DFT-r2SCAN predicts that V3Co2Si in Fd-3m has an enthalpy of formation of -0.30 eV/atom. DFT-r2SCAN predicts that HfMoRu in Cmmm, no. 65 has an enthalpy of formation of -0.56 eV/atom. DFT-r2SCAN predicts that Y8Si in Pbcm, no. 57 has an enthalpy of formation of -0.18 eV/atom. r2SCAN+rVV10 predicts that YAl4N5 in Pca21, no. 29 has an enthalpy of formation of -1.71 eV/atom. r2SCAN+rVV10 gives Hg2ZnS3 in Cc an enthalpy of formation of -0.45 eV/atom. DFT-r2SCAN gives Y2C in P-3m1, no. 164 an enthalpy of formation of -0.40 eV/atom. r2SCAN+U gives Ca4TiO5 in I-4, no. 82 an enthalpy of formation of -3.12 eV/atom. DFT-r2SCAN predicts that Mn2Be17 in R-3m, no. 166 has an enthalpy of formation of -0.09 eV/atom.